formula & system & theory & remark & result \\
\hline
amorphous mixed oxide of indium, gallium and zinc in the atomic proportions 5:1:3 & In atom (bonded to 5 O; 3.91 Å from the defect) at an O vacancy (charge 0; the missing O was bonded to 2 In and 2 Zn; nearest metals Zn at 1.6 Å, Zn at 1.7 Å, In at 2.0 Å, In at 2.3 Å and Ga at 3.3 Å) & r²SCAN & such values missed their lab check, which had only other elements; a learned potential made the glass; the structure isn't a minimum in HSE06 & quadrupole coupling C_Q of ¹¹⁵In 238 MHz; field-gradient asymmetry η 0.59 \\
amorphous mixed oxide of indium, gallium and zinc in the atomic proportions 5:1:6 & In atom (bonded to 5 O at 2.08 to 2.19 Å) (the higher in coupling of 2 such), defect-free, melt-quenched sample 6 & r²SCAN & such values missed their lab check, which had only other elements; a learned potential made the glass & quadrupole coupling C_Q of ¹¹⁵In 176 MHz; field-gradient asymmetry η 0.57 \\
amorphous In-Ga-Zn oxide (In:Ga:Zn = 4:1:1) & In atom (bonded to 5 O; 2.70 Å from the defect) at interstitial H (charge -1; as a hydroxyl; nearest metals In at 2.6 Å, In at 2.7 Å, In at 2.7 Å, In at 2.7 Å and In at 2.7 Å) & HSE06 on r2SCAN geometries & such values missed their lab check, which had only other elements; a learned potential made the glass; the structure isn't a minimum in HSE06; it may ionize in a larger cell; metals trap two of the electrons, and in HSE06 such forms are almost never as stable as charge +1 & quadrupole coupling C_Q of ¹¹⁵In -178 MHz \\
amorphous InZnO_x (In/Zn = 1/1) & In atom (bonded to 5 O; to 4 O without the defect; 2.60 Å from the defect) at interstitial H (charge +1; as a hydroxyl; nearest metals Zn at 2.5 Å, In at 2.6 Å, In at 2.6 Å, In at 2.7 Å and In at 3.1 Å) & LAK on r2SCAN geometries & such values missed their lab check, which had only other elements; a learned potential made the glass; includes a lasting rearrangement of the glass & quadrupole coupling C_Q of ¹¹⁵In 196 MHz \\
amorphous In-Ga-Zn oxide (In:Ga:Zn = 2:1:1) & In atom (bonded to 6 O; 3.87 Å from the defect) at two interstitial H from a split H2 (charge 0; as one H on metal and a hydroxyl; the metals nearest to either H are In at 1.7 Å, Zn at 2.5 Å, Ga at 2.6 Å, In at 2.6 Å and Ga at 3.0 Å) & HSE06 on r2SCAN geometries & such values missed their lab check, which had only other elements; a learned potential made the glass; the structure isn't a minimum in HSE06 & quadrupole coupling C_Q of ¹¹⁵In 164 MHz \\
amorphous InGaO_x (In/Ga = 1/2) & In atom (bonded to 5 O at 2.10 to 2.18 Å), defect-free, melt-quenched sample 4 & HSE06 on r2SCAN geometries & such values missed their lab check, which had only other elements; a learned potential made the glass & quadrupole coupling C_Q of ¹¹⁵In 256 MHz \\
amorphous InZnO_x (In/Zn = 5/1) & In atom (bonded to 5 O at 2.06 to 2.18 Å), defect-free, melt-quenched sample 5 & r²SCAN & such values missed their lab check, which had only other elements; a learned potential made the glass & quadrupole coupling C_Q of ¹¹⁵In 316 MHz; field-gradient asymmetry η 0.49 \\
amorphous mixed oxide of indium, gallium and zinc in the atomic proportions 10:1:1 & In atom (bonded to 5 O; 2.75 Å from the defect) at an O vacancy holding one H (charge +1; as H on metal; the missing O was bonded to 3 In and 1 Ga; nearest metals Ga at 1.8 Å, In at 2.2 Å, In at 2.5 Å, In at 2.8 Å and In at 3.6 Å) & LAK on r2SCAN geometries & such values missed their lab check, which had only other elements; a learned potential made the glass; the structure isn't a minimum in HSE06 & quadrupole coupling C_Q of ¹¹⁵In -185 MHz \\
amorphous InGaZnO₄ quenched at 3 K/ps & In atom (bonded to 6 O; 3.57 Å from the defect) at an O vacancy (charge +2; the missing O was bonded to 2 Ga and 2 Zn; nearest metals Ga at 2.1 Å, Zn at 2.2 Å, Zn at 2.3 Å, Ga at 2.4 Å and In at 3.4 Å) & r²SCAN & such values missed their lab check, which had only other elements; a learned potential made the glass; the sign means little, as η is near 1 & quadrupole coupling C_Q of ¹¹⁵In 258 MHz; field-gradient asymmetry η 0.92 \\
amorphous mixed oxide of indium, gallium and zinc in the atomic proportions 3:1:1 & In atom (bonded to 6 O; 3.58 Å from the defect) at interstitial H (charge +1; as a hydroxyl; nearest metals Zn at 2.3 Å, Zn at 2.5 Å, In at 2.6 Å, In at 2.8 Å and In at 2.8 Å) & HSE06 on r2SCAN geometries & such values missed their lab check, which had only other elements; a learned potential made the glass; includes a lasting rearrangement of the glass & quadrupole coupling C_Q of ¹¹⁵In -165 MHz \\
amorphous InGaO_x (In/Ga = 3/1) & In atom (bonded to 6 O; 3.95 Å from the defect) at an O vacancy (charge 0; the missing O was bonded to 4 In; nearest metals In at 1.7 Å, In at 2.3 Å, In at 2.6 Å, In at 2.7 Å and Ga at 2.9 Å) & r²SCAN & such values missed their lab check, which had only other elements; a learned potential made the glass; it may ionize in a larger cell & quadrupole coupling C_Q of ¹¹⁵In 167 MHz; field-gradient asymmetry η 0.47 \\
amorphous InGaO_x (In/Ga = 1/1) & In atom (bonded to 4 O; 2.45 Å from the defect) at interstitial H (charge +1; as a hydroxyl; nearest metals In at 2.4 Å, Ga at 2.4 Å, Ga at 2.5 Å, In at 2.6 Å and In at 3.8 Å) & HSE06 on r2SCAN geometries & such values missed their lab check, which had only other elements; a learned potential made the glass & quadrupole coupling C_Q of ¹¹⁵In -239 MHz \\